Computed values

Crystal  Space group  Method  Maximum ρλ over the transport axes [×10⁻¹⁶ Ω m²]  Charge-current spin polarization P_j [%]
Ni₁₂CuSb₃  P4/mmm  r2SCAN meta-GGA  51.3  30